Simulation summary

At the PET-OMAD-S (machine-learned potential) level, GaInNSb in P3m1 shows an atomic volume of 20 Å³ per atom.